Compound	Symmetry	Method	ΔH_f [eV per atom]
TiSrF6	Fm-3m, #225	PET-MAD-S 1.6 (machine-learned potential)	-3.94